Within r2SCAN, an added oxygen atom in amorphous Ti42C17N41 (mean value for the set of cells) (remark: not checked against measurements; a most stable site has a host atom moved to another place, and a lower one may have been missed; an unconverged hop may be higher; a cell of the glass isn't fully settled; the settled glass's own saddles weren't calculated, which makes the barrier unsure; a learned potential made the glass) is found to have a zero-point correction to the activation energy of diffusion of -0.01 eV.